Crystal	Symmetry	System	Functional	Remark	Result
CaPdPb4	Cmcm	-	DFT (r2SCAN)	-	density 9.701 g/cm³; mean distance to the nearest neighbour 2.992 Å; lattice constant a 4.681 Å; lattice constant b 18.64 Å; lattice constant c 7.651 Å; mean distance from the Pb site to its first shell of neighbours 3.318 Å
1T-VSe2	-	-	HSEsol	-	calculated band gap 0.0 eV
Ti2NbAl5	I4/mmm	-	HSEsol	-	density of states within about 0.2 eV of the Fermi level 0.403 states/eV per atom
CrIrTe	Cmcm	under 4 GPa pressure	rVV10	-	bulk modulus 91 GPa
ZrS2I2	P-1	+0.5% (001) biaxial strain	SevenNet-0+D3(BJ) (machine-learned potential)	-	volume 29 Å³ per atom
YGaO3	Pm-3m	cell parameters taken from LaGaO3	DFT (r2SCAN)	-	mean electron mass 0.53 electron masses
BaY2N2	I4/mmm	-	PET-MAD-S 1.6 (machine-learned potential)	-	volume 22 Å³ per atom
Hg6SSe2Te3	Pmm2	-	PET-OMAD-S (machine-learned potential)	without LO-TO splitting	top optical phonon 235 cm⁻¹